Calculated properties

RPBE//rev-vdW-DF2 predicts that the reaction AlH3(N(CH3)3)* → AlH3* + N(CH3)3* on Al/Ir-terminated IrAl(110) precovered with 15.6 Ir per nm² (cell cross-section 1.02 nm^2) (remark: no saddle, and the path may rise further) has an E$_{max}$(proposed path) − E(gas-phase reactant) of -1.66 eV.

r²SCAN+rVV10 gives F$_2$* on rutile TiO$_2$(110) fluorinated with 5.2 on-top and 5.2 bridging F per nm² (coverage 0.87 per nm², reacted: split into 2 × F (on Ti), 1 F-F bond opened) (remark: not checked against measurements; depends on the slab's thickness; the surface is metastable, as it has a lower form; other products may be lower) a reactive adsorption energy relative to the gas-phase molecule (negative = exothermic) of -1.39 eV.

r²SCAN+rVV10 gives the reaction HF(g) → F(surface) + 1/2 H2(g) on F/Cu(100) with 23.7 F atoms nm⁻² adsorbed on the originally clean surface (1.01 nm^2 surface supercell) (remark: this method missed its lab check; a rebuilt layer, which a real surface needn't reach) an avg. reaction energy, zero to current coverage of -0.09 eV.

DFT-r2SCAN gives NiAl (CsCl prototype), Σ3 (112)[1-10] symmetric tilt grain boundary, W on Ni site (on the Ni site under the strongest compression, 1 solute/0.80 nm²) (remark: not checked against measurements) an E$_{seg}$ relative to a substitutional site in bulk NiAl (negative if bound) of 0.08 eV.

HISS gives a N-for-S substitution in molybdenite (MoS$_2$) [No. 194] (spin magnetic moments of 1 and 0 μB in charge states 0 and -1, respectively) (remark: such values missed their lab check) a PL band width W(0 K) for electron capture by the 0 state of 0.09 eV and a FWHM at 0 K of the luminescence from hole capture by a centre of charge -1 of 0.07 eV.

a collision-limit estimate on CCSD(T)//PBE0-D3(BJ) predicts that the gas-phase reaction Cu(NEtMe) → Cu + NEtMe (remark: not checked against measurements; the program warned about an electronic state) has a log10 k$_∞$ (s⁻¹), upper bound, 200 °C of -6.9, a log10 k$_∞$ (s⁻¹), upper bound, 300 °C of -2.9 and a log10 k$_∞$ (s⁻¹), upper bound, 400 °C of 0.0.

r²SCAN molecular dynamics predicts that one impact of a neutral 50 eV Ar atom on low-quartz SiO$_2$(0001) with 9.7 geminal silanols per square nanometre, in which 9.7 OH per square nanometre have been exchanged for Cl (normal incidence, impact parameters 1.93 Å to Cl (0.7 Å above the surface) and 0.54 Å to O (1.4 Å below), slab at 0 K, depth measured from the topmost host atom, positive inward) (remark: one trajectory, not a mean) has a change in potential energy ΔU at t = 0.8 fs of -0.02 eV, a change in potential energy ΔU at t = 5 fs of 0.03 eV, a change in potential energy ΔU at t = 9.2 fs of 0.43 eV, a change in potential energy ΔU at t = 13.4 fs of 1.83 eV, a change in potential energy ΔU at t = 17.6 fs of 4.08 eV and a change in potential energy ΔU at t = 22 fs of 6.15 eV.

r²SCAN ΔSCF on r²SCAN+rVV10 geometries gives a surface Mg atom (bonded to 5 O, and to N of the adsorbate; 0.1 Å above the adsorbate-free surface's top heavy atom; one of 2 alike) beside intact adsorbed SiMe2(NMe2)2 on bare MgO(100) (coverage 0.71 per nm²) (remark: its lab check passed, but had no case like this) an E$_B$(Mg 2p3/2) − E$_B$(substrate Mg 2p3/2) of 0.49 eV, an initial-state component of the Mg 2p3/2 binding energy shift with respect to the substrate line of 0.37 eV and a relaxation contribution to the Mg 2p3/2 chemical shift with respect to the substrate peak of 0.12 eV.

rev-vdW-DF2 gives the reaction N2* → 2 N* on Mo/Si-terminated tetragonal MoSi2(110) (remark: this method missed its lab check) a transition-state energy relative to the adsorbed reactant of 1.14 eV and a transition-state energy referenced to the vapour-phase reactant of 0.14 eV.

rev-vdW-DF2 gives O$_2$(ads) → 2 O(ads) on Ru(0001) covered with 5.9 CH$_3$ nm⁻² (cell cross-section 1.02 nm^2) a stretched O–O distance of the dissociating bond in the transition state of 1.59 Å, a magnitude of the imaginary vibrational wavenumber at the saddle point, slab kept rigid of 468 cm-1, a Bader charge on the adsorbate in the transition state (net) of -0.98 e and a change in forward activation energy on including zero-point energy of -0.03 eV.

r²SCAN on HSE06 geometries gives a Zn-for-Ga substitution complexed with a Mn-for-Ga substitution in wurtzite GaN (charge -1, spin 2, about Cs symmetry, nucleus: Ga with 4 N at 1.92 to 1.95 Å, 3.2 Å from the atom with the most spin, mean of 2 alike) (remark: the isotropic part lacks core polarization; in a test radical the isotropic part was over 25% off the all-electron value) a gallium-69 contact hyperfine constant of 15.1 MHz and a ⁶⁹Ga anisotropic hyperfine parameter b (A∥ = a + 2b) of 0.91 MHz.

r²SCAN+rVV10 gives a slab model of the orthorhombic Pca21 HfO$_2$ (010) surface (free-standing, 4 cation layers) (polar axis along c, 2 O per surface replaced by 2 F each, per 26 Å² cell) (remark: not checked against measurements; it may have no barrier to the lower form; only metastable) an energy with respect to the bulk monoclinic (P21/c) phase and isolated HF and H$_2$O molecules at 0 K of -337.9 meV per cation and an excess energy over the most stable geometry identified for the same slab of 161 meV per cation.

transition-state theory with Eckart tunneling on PW6B95-D3(BJ)//ωB97X-D3(BJ) gives the gas-phase protolysis SiH(N(CH3)2)3 + CH3SH → Si(N(CH3)2)3(SCH3) + H2 (remark: the same calculation in ωB97M-V missed its lab check on rates) a common logarithm of the high-pressure limiting rate coefficient in cm³ molecule⁻¹ s⁻¹ at 100 °C of -38.2, a common logarithm of the high-pressure limiting rate coefficient in cm³ molecule⁻¹ s⁻¹ at 200 °C of -33.4, a common logarithm of the high-pressure limiting rate coefficient in cm³ molecule⁻¹ s⁻¹ at 300 °C of -30.1 and a common logarithm of the high-pressure limiting rate coefficient in cm³ molecule⁻¹ s⁻¹ at 400 °C of -27.8.

r²SCAN+rVV10//rev-vdW-DF2 predicts that the reaction Mo((CH3)3CN)2Cl2(g) + 2 Al(CH3)3(g) → Mo(s) + 2 Al(CH3)2Cl(g) + 2 CH3C(CH2)CH3(g) + 1/2 HCN(g) + 3/4 H2(g) + 3/4 N2(g) + 3/2 CH4(g) (remark: this method missed its lab check, putting depositions too far uphill) has a ΔE$_{el}$ for the reaction of 0.56 eV, a thermodynamic driving force as ΔG of reaction at 200 °C, each gas at 1 bar of -2.86 eV, a thermodynamic driving force as ΔG of reaction at 300 °C, each gas at 1 bar of -3.49 eV and a thermodynamic driving force as ΔG of reaction at 400 °C, each gas at 1 bar of -4.12 eV.

CCSD(T)//ωB97X-D3(BJ) gives the gas-phase ion-pair formation e⁻ + SnHEt3 → SnEt3⁺ + H⁻ + e⁻ (remark: not checked against measurements) a thermochemical threshold at 0 K of 8.67 eV.

DD-RSH-CAM gives a Pd-for-Al substitution in ordered Ga$_{0.875}$Al$_{0.125}$As [No. 216] (chemically ordered alloy) a ZPL energy for electron capture by the 0 charge state of 1.09 eV, a lattice relaxation energy for electron capture by the 0 charge state of 0.11 eV, a mean phonon energy ħω for electron capture at q = 0 of 25 meV, a lower-bound estimate of the Huang–Rhys parameter S for electron trapping in charge state 0 of 4.3, a classical ΔE$_b$ for nonradiative electron capture at charge 0 of 2.30 eV and a peak photon energy emitted if electron capture by the 0 charge state is radiative of 0.99 eV.

PBEsol on HSE06 geometries gives a F-for-O substitution complexed with a C-for-O substitution in ordered Hf$_{0.5}$Zr$_{0.5}$O$_2$ [No. 7] (polar orthorhombic phase, Hf and Zr in alternate (001) planes, charge 0, spin 1/2, on the O site with 1 Hf and 2 Zr at a mean 2.11 Å and the O site with 2 Hf and 2 Zr at a mean 2.19 Å, about C1 symmetry, nucleus: F with 2 Zr at 2.20 to 2.28 Å, 1 Hf at 2.26 Å and 1 O at 2.44 Å, part of the defect, 2.82 Å from the atom with the most spin) (remark: this charge is never the stable one; in a test radical the isotropic part was over 25% off the all-electron value) an isotropic ¹⁹F hyperfine coupling constant of -4.75 MHz and an anisotropic hf coupling A$_{aniso}$ of ¹⁹F (A∥ = A$_{iso}$ + 2A_aniso) of 2.32 MHz.

harmonic transition-state theory on optB88-vdW//rev-vdW-DF2 predicts that the reaction AlH3(N(CH3)3)* → AlH2(N(CH3)3)* + H* on Al/Rh-terminated RhAl(110) precovered with 11.9 F per nm² (1.01 nm² cell) (remark: the same calculation in rev-vdW-DF2 missed its lab check on clean surfaces' barriers; the layer has a lower arrangement that the search missed; the saddle has no imaginary mode on a rigid slab; the surface itself rearranges; counts from the reactant's rearranged layer; may include a further rebuilding of the surface; any barrier to entering the layer is left out; the saddle is mainly another motion than the bond's breaking; may be too fast, as any rise to the separated fragments isn't counted) has a log10 γ (reaction probability per gas-phase collision with the surface, no blocking by the layer, 300 °C) of 0.0.

r²SCAN with a full core hole gives an O atom (neighbours Zn at 1.95 Å (which has 4 O), Zn at 1.96 Å (4 O), Zn at 2.01 Å (4 O), Zn at 2.11 Å (4 O); 2.0 Å from the defect) at an O vacancy (charge +2; the missing O was bonded to 1 Ga and 3 Zn; nearest metals Zn at 2.0 Å, Zn at 2.1 Å, Zn at 2.1 Å, Ga at 2.5 Å and Zn at 3.2 Å) in amorphous indium gallium zinc oxide with an atomic ratio of In:Ga:Zn = 1:3:6 (remark: such values missed their lab check; a learned potential made the glass) an O K-edge absorption onset shift relative to the same atom without the defect of 0.19 eV and a ΔE$_{centroid}$ (O K-edge XAS, relative to the same atom without the defect) of -0.16 eV.

HSE06-D3(BJ)//r²SCAN+rVV10 predicts that the ligand transfer F* + SiHCl(CH3)2 → Cl* + SiHF(CH3)2, which hands Cl to a top Ca atom (originally bonded to 7 F) on (111) CaF$_2$ surface (1.52 nm^2 surface supercell) (remark: r2SCAN+rVV10 missed its lab check on barriers; a barrierless path may exist; a lower path may exist) has a reaction barrier with respect to the adsorbed reactant of 0.56 eV, a transition-state energy relative to the separated reactants of 0.03 eV, an E$_{TS}$ − E$_{products}$(ads) of 1.16 eV and an overall activation energy with desorption included, taken as the largest climb from any state to a later one of 0.56 eV.

DFT-HSE06 gives F on O's site next to Hf on Al's site in theta-Al2O3 [C2/m] (charge -1, spin 1/2, on the O site with 3 Al at a mean 1.83 Å and the Al site with 6 O at a mean 1.93 Å, about C1 symmetry, nucleus: F with 2 Al at 1.88 to 1.93 Å and 1 Hf at 2.20 Å, part of the defect, 2.2 Å from the atom with the most spin) (remark: in a test radical the isotropic part was over 25% off the all-electron value) a principal fluorine-19 hyperfine coupling closest to zero of -1.50 MHz, an intermediate-magnitude principal value of the ¹⁹F hyperfine tensor of 13.0 MHz, a largest-magnitude principal value of the ¹⁹F hyperfine tensor of 110 MHz and an A$_{FC}$^core(¹⁹F) of -21.5 MHz.

rev-vdW-DF2 predicts that an ordered monolayer of the phosphonic acid C8H19O3P (R-PO(OH)2 → RPO3H* + ½ H2, R = octyl) on unfunctionalized TiC(100) (1-molecule cell, 3.57 molecules/nm²) has a N$_{gauche}$ in the tails of 0 per cell, an average number of bonds between adsorbate and surface, N$_b$ of 2 per molecule and a mean bond length between adsorbate O and surface Ti of 2.06 Å.

ωB97M-V/SMD//B3LYP-D4 predicts that the first transition state in the aqueous cleavage of the Si-Si bond of Si(SiH3)(OH)2-SiH3 (a cluster model of silicon) by water (1 further explicit water, in pure water, associative path; at this point: Si-O forms and 2 H transfers) has a Si–Si(leaving group) Wiberg bond index of 0.91, an IAO net charge q(Si) of the central atom of 1.11 e, an IAO-derived partial atomic charge on the Si being displaced of 0.30 e and a WBI of the forming Si–O bond of 0.45.

DFT-r2SCAN gives an O atom (bonded to 3 Ga; 1.94 Å from the defect) at an O vacancy with one H 4.1 Å away (charge +1; as H on metal; the missing O was bonded to 3 Ga; the metals nearest to the vacant site are Ga at 2.2 Å, Ga at 2.6 Å, Ga at 2.9 Å, Ga at 3.1 Å and Ga at 3.1 Å) in amorphous indium gallium oxide with an atomic In:Ga ratio of 1:5 (remark: not checked against measurements; a learned potential made the glass; without the cell's charged background, about 0.2 eV higher per unit of positive charge; with the core hole its sign may differ) an initial-state oxygen 1s core-electron binding energy minus its mean value in the film without defects of 1.02 eV and a change in the atom's initial-state O 1s binding energy on introducing the defect of 0.66 eV.